{"formula": "AlO6Sr2Ta", "sg": "P4/mmm, #123", "case": "initial structure: P4/mmm, variant 2", "xc": "DFT (PBEsol)", "theoretical smallest direct gap [eV]": 1.646}
{"formula": "BiSbSe4", "sg": "P-1", "xc": "r²SCAN+D3(BJ)", "formation energy [eV per atom]": -0.28}
{"formula": "GeSiTi", "sg": "Fdd2, #43", "case": "uniaxial [100] strain of +2%", "xc": "MACE-MPA-0 (machine-learned potential)", "volume [Å³ per atom]": 15.2}
{"formula": "CaGa4O7", "sg": "C2/c, #15", "case": "applied [100]–[010] shear of +4.5%", "xc": "GFN1-xTB (tight binding)", "energy relative to the unstrained cell [meV/atom]": 1.986, "shear stress [GPa]": 1.068}
{"formula": "AsInPbSe", "sg": "R3m, #160", "xc": "DFT (PBEsol)", "remark": "without LO-TO splitting", "highest zone-center phonon [cm⁻¹]": 199}
{"formula": "Cd4Zn4Se7Te", "sg": "Pmm2", "xc": "r2SCAN meta-GGA", "remark": "doubtful: it includes the strain energy of another functional's geometry", "formation energy [eV per atom]": -0.74}
{"formula": "Rh6PdCu", "sg": "C2/m", "xc": "r2SCAN meta-GGA", "lattice constant a [Å]": 8.480, "lattice constant b [Å]": 11.38, "lattice constant c [Å]": 7.579, "density [g/cm³]": 11.99, "mean distance to the nearest neighbour [Å]": 2.647, "β of the conventional cell [°]": 116.6}
{"formula": "NbWCN", "sg": "P3m1", "case": "at 6 GPa", "xc": "SevenNet-0 (machine-learned potential)", "volume [Å³ per atom]": 10.8}
{"formula": "delafossite CuLaO2", "sg": "R-3m, #166", "case": "+3% (11-20) biaxial strain, out-of-plane dimension fixed", "xc": "r²SCAN0", "theoretical band gap [eV]": 4.81}
{"formula": "Ga7AlTe3Se5", "sg": "P3m1", "xc": "HSE06+D3(BJ)", "remark": "doubtful", "electron effective mass [electron masses]": 0.51}
{"formula": "AgAl2Se4", "sg": "P-42m", "xc": "MACE-MPA-0 (machine-learned potential)", "lowest optical phonon at the zone centre (negative if imaginary) [cm⁻¹]": 25.03}
{"formula": "SbSc2Se", "sg": "R-3m, #166", "xc": "r2SCAN meta-GGA", "density of states within about 0.2 eV of the Fermi level [states/eV per atom]": 0.476, "mean Fermi velocity [10⁵ m/s]": 5.031}
{"formula": "As4Sn3", "sg": "P-43m, #215", "case": "under 2 GPa", "xc": "PBEsol+D3", "volume [Å³ per atom]": 25.4}
{"formula": "AuCo2CuPt4", "sg": "P4mm, #99", "case": "+3% biaxial strain parallel to (110)", "xc": "PET-OMat-S (machine-learned potential)", "volume [Å³ per atom]": 14.7}
{"formula": "ordered Ta0.5Nb0.5Rh3", "sg": "P4/mmm, #123", "case": "-4.5% (001) biaxial strain, out-of-plane dimension fixed", "xc": "PET-OMAD-S (machine-learned potential)", "energy relative to the unstrained cell [meV/atom]": 122.7, "mean in-plane stress, positive in tension [GPa]": -35.16}
{"formula": "MgAl2GeO6", "sg": "P-3m1", "case": "-2.4% biaxial strain in the (0001) plane, other dimensions held", "xc": "DFT-LDA", "energy relative to the unstrained cell [meV/atom]": 17.75, "mean in-plane stress, positive in tension [GPa]": -12.11}
{"formula": "MoW6", "sg": "C2/m", "case": "at 12 GPa", "xc": "r2SCAN meta-GGA", "volume [Å³ per atom]": 15.4}
{"formula": "Sr2AuSb", "sg": "Fm-3m", "xc": "DFT (PBEsol)", "shear modulus (Hill average) [GPa]": 25.65, "Young's modulus (Hill average) [GPa]": 64.24, "elastic constant C11 [GPa]": 86.81, "elastic constant C12 [GPa]": 21.47, "elastic constant C44 [GPa]": 21.80}
{"formula": "Ba3Mn2S6", "sg": "I4/mmm, #139", "case": "antiferromagnetic order between adjacent (110) planes", "xc": "r2SCAN meta-GGA", "density of states within about 0.4 eV of the Fermi level [states/eV per atom]": 0.425, "largest spin moment on one atom [μB]": 3.591}
{"formula": "CZnZr2", "sg": "P63/mmc, #194", "xc": "PET-MAD-S 1.6 (machine-learned potential)", "formation energy [eV per atom]": -0.65}
{"formula": "Br4GaHg", "sg": "P-1, #2", "xc": "HSE06+D3(BJ)", "remark": "doubtful: it includes the strain energy of another functional's geometry", "formation energy [eV per atom]": -0.98}
{"formula": "Al4Ge2MnY2", "sg": "I4/mmm, #139", "xc": "DFT (PBEsol)", "volume [Å³ per atom]": 18.4}
{"formula": "BaO4Ru", "sg": "I41/a, #88", "xc": "r2SCAN meta-GGA", "remark": "not the ground state", "formation energy [eV per atom]": -1.85}
{"formula": "FeIr2", "sg": "C2/m, #12", "case": "parallel magnetic moments", "xc": "DFT (PBEsol)", "magnetic moment [μB per atom]": 0.68}